First-principles data

crystal  space group  functional  mean distance from S to its 2 nearest neighbours [Å]
SnGe2S4O2  P1  r2SCAN  2.289
SnGe2S5O  P1  r2SCAN  2.303
W2MoS6O3  Cmmm  PBEsol  2.345
AuHg3SO  Pmm2  PBE+D3(BJ)  2.355